crystal & case & functional & remark & result \\
\hline
InGaZnO4 (amorphous, quench rate = 3 K/ps) & O atom (bonded to 1 In, 1 Ga and 1 Zn; to 1 In, 1 Ga and 2 Zn without the defect; 2.53 Å from the defect) at an O vacancy holding two H (charge 0; as two H on metals; the missing O was bonded to 1 In, 1 Ga and 1 Zn; nearest metals Zn at 2.1 Å, In at 2.1 Å, Zn at 2.7 Å, Ga at 3.0 Å and Ga at 3.1 Å) & LAK on r2SCAN geometries & such values missed their lab check; a learned potential made the glass & oxygen-17 quadrupolar coupling C_Q 4.25 MHz \\
amorphous InGaO_x (In/Ga = 1/5) & O atom (bonded to 3 Ga; 2.83 Å from the defect) at an O vacancy holding one H (charge -1; as H on metal; the missing O was bonded to 3 Ga; nearest metals Ga at 1.8 Å, Ga at 1.9 Å, Ga at 2.2 Å, Ga at 3.3 Å and Ga at 3.9 Å) & r²SCAN & such values missed their lab check; a learned potential made the glass; metals trap two of the electrons, and in HSE06 such forms are almost never as stable as charge +1 & oxygen-17 quadrupolar coupling C_Q 4.30 MHz; asymmetry parameter of the nuclear quadrupole interaction 0.37 \\
amorphous In-Ga-Zn-O (In:Ga:Zn = 3:1:2) & O atom (bonded to 2 In and 1 Ga at 1.85 to 2.22 Å), quenched sample no. 7, free of defects & r²SCAN & such values missed their lab check; a learned potential made the glass & oxygen-17 quadrupolar coupling C_Q 4.81 MHz; asymmetry parameter of the nuclear quadrupole interaction 0.12 \\
amorphous Ga2O3 & O atom (bonded to 3 Ga; 3.18 Å from the defect) at an O vacancy holding one H (charge +1; as H on metal; the missing O was bonded to 3 Ga; nearest metals Ga at 1.7 Å, Ga at 2.5 Å, Ga at 2.6 Å, Ga at 3.6 Å and Ga at 3.6 Å) & r²SCAN & such values missed their lab check; a learned potential made the glass; includes a lasting rearrangement of the glass; the sign means little, as η is near 1 & oxygen-17 quadrupolar coupling C_Q 3.64 MHz; asymmetry parameter of the nuclear quadrupole interaction 0.95 \\
amorphous InGaO_x (In/Ga = 1/1) & O atom (bonded to 1 In and 2 Ga at 1.84 to 2.18 Å), quenched sample no. 1, free of defects & HSE06 on r2SCAN geometries & such values missed their lab check; a learned potential made the glass & oxygen-17 quadrupolar coupling C_Q 5.66 MHz \\
amorphous In-Ga-Zn-O (In:Ga:Zn = 3:1:1) & O atom (bonded to 1 In, 1 Ga and 1 Zn; 3.72 Å from the defect) at an O vacancy holding one H (charge -1; as H on metal; the missing O was bonded to 2 In and 1 Zn; nearest metals In at 1.6 Å, In at 2.1 Å, In at 2.2 Å, Zn at 2.6 Å and Zn at 3.1 Å) & HSE06 on r2SCAN geometries & such values missed their lab check; a learned potential made the glass; it may ionize in a larger cell; metals trap two of the electrons, and in HSE06 such forms are almost never as stable as charge +1 & oxygen-17 quadrupolar coupling C_Q 4.30 MHz \\
amorphous In-Ga oxide (In:Ga = 3:1) & O atom (bonded to 4 In at 2.09 to 2.31 Å) (the higher in coupling of 2 such), defect-free, quenched sample 1 & LAK on r2SCAN geometries & such values missed their lab check; a learned potential made the glass; the sign means little, as η is near 1 & oxygen-17 quadrupolar coupling C_Q 2.12 MHz \\
amorphous InGaO_x (In/Ga = 1/2) & O atom (bonded to 1 In and 3 Ga at 1.86 to 2.28 Å), quenched sample no. 1, free of defects & r2SCAN with semicore states & such values missed their lab check; a learned potential made the glass & oxygen-17 quadrupolar coupling C_Q -3.77 MHz \\
amorphous InZnO_x (In/Zn = 1/1) & O atom (bonded to 3 In and 1 Zn; 3.31 Å from the defect) at an O vacancy (charge 0; the missing O was bonded to 1 In and 3 Zn; nearest metals Zn at 1.4 Å, Zn at 1.8 Å, Zn at 1.9 Å, In at 2.3 Å and Zn at 3.0 Å) & HSE06 on r2SCAN geometries & such values missed their lab check; a learned potential made the glass & oxygen-17 quadrupolar coupling C_Q 2.17 MHz \\
amorphous InZnO_x (In/Zn = 1/3) & O atom (bonded to 1 In and 3 Zn; 2.86 Å from the defect) at an O vacancy holding one H (charge +1; as H on metal; the missing O was bonded to 2 In and 1 Zn; nearest metals Zn at 1.8 Å, In at 2.1 Å, Zn at 2.7 Å, In at 2.7 Å and Zn at 2.9 Å) & r²SCAN & such values missed their lab check; a learned potential made the glass; includes a lasting rearrangement of the glass & oxygen-17 quadrupolar coupling C_Q 2.77 MHz; asymmetry parameter of the nuclear quadrupole interaction 0.38 \\
amorphous In-Ga-Zn oxide (In:Ga:Zn = 1:3:2) & O atom (bonded to 1 Ga and 2 Zn; to 1 In, 1 Ga and 1 Zn without the defect; 2.84 Å from the defect) at interstitial H (charge +1; as a hydroxyl; nearest metals Ga at 2.3 Å, Zn at 2.7 Å, In at 2.7 Å, Ga at 2.9 Å and In at 2.9 Å) & HSE06 on r2SCAN geometries & such values missed their lab check; a learned potential made the glass & oxygen-17 quadrupolar coupling C_Q 4.44 MHz \\
amorphous In-Ga-Zn-O (In:Ga:Zn = 5:1:6) & O atom (bonded to 1 Ga and 3 Zn; 3.74 Å from the defect) at interstitial H (charge -1; as a hydroxyl; nearest metals Zn at 2.4 Å, Zn at 2.5 Å, In at 2.5 Å, Zn at 2.5 Å and In at 2.9 Å) & LAK on r2SCAN geometries & such values missed their lab check; a learned potential made the glass; metals trap two of the electrons, and in HSE06 such forms are almost never as stable as charge +1; includes a lasting rearrangement of the glass & oxygen-17 quadrupolar coupling C_Q -2.90 MHz \\
amorphous In-Ga-Zn-O (In:Ga:Zn = 2:1:2) & O atom (neighbours Zn at 1.98 Å (which has 4 O), Zn at 2.00 Å (4 O), In at 2.09 Å (5 O), Zn at 2.16 Å (5 O); 2.48 Å from the defect) at interstitial H (charge -1; as H on metal; nearest metals Zn at 1.5 Å, Zn at 1.9 Å, Zn at 2.3 Å, In at 2.7 Å and Zn at 3.3 Å) & r²SCAN & such values missed their lab check; a learned potential made the glass; usually not the lowest form at this charge; includes a lasting rearrangement of the glass; the sign means little, as η is near 1 & oxygen-17 quadrupolar coupling C_Q 3.36 MHz; asymmetry parameter of the nuclear quadrupole interaction 0.96 \\
amorphous In-Ga-Zn-O (In:Ga:Zn = 1:1:2) & O atom (bonded to 1 In, 1 Ga and 1 Zn at 1.83 to 2.07 Å), quenched sample no. 5, free of defects & r2SCAN with semicore states & such values missed their lab check; a learned potential made the glass & oxygen-17 quadrupolar coupling C_Q 5.70 MHz \\
amorphous In-Ga-Zn-O (In:Ga:Zn = 4:2:3) & O atom (bonded to 3 In and 1 Zn; 2.63 Å from the defect) at interstitial H (charge -1; as H on metal; nearest metals In at 1.9 Å, In at 1.9 Å, Ga at 2.8 Å, Ga at 2.9 Å and In at 3.2 Å) & HSE06 on r2SCAN geometries & such values missed their lab check; a learned potential made the glass; usually not the lowest form at this charge & oxygen-17 quadrupolar coupling C_Q -1.72 MHz \\
amorphous In-Ga-Zn-O (In:Ga:Zn = 2:2:1) & O atom (bonded to 1 In, 2 Ga and 1 Zn at 1.98 to 2.29 Å), quenched sample no. 6, free of defects & HSE06 on r2SCAN geometries & such values missed their lab check; a learned potential made the glass & oxygen-17 quadrupolar coupling C_Q -2.55 MHz \\